First-principles data

Formula & Symmetry & System & Theory & Remark & Result \\
\hline
Ni$_{2}$Cu$_{3}$Al$_{3}$ & C2/m & - & DFT-PBEsol & - & calculated band-gap energy 0.00 eV \\
TiMoSi$_{2}$ & Pmc2$_{1}$ & +2.25% (100) biaxial strain, out-of-plane dimension fixed & DFT-PBE & - & calculated band-gap energy 0.00 eV \\
Na$_{2}$AgSn & P6$_{3}$/mmc & under uniaxial strain of +0.75% in the [0001] direction & PET-MAD-S 1.6 (machine-learned potential) & - & V/N 25.9 Å³ per atom \\
lutetium orthoaluminate & I4/mcm & - & PW91 & doubtful: it includes the strain energy of another functional's geometry & formation enthalpy -3.32 eV/atom \\